DFT results

TiTaMo [C2/m] by DFT-r2SCAN -> magnetic moment 0.00 μ_B/atom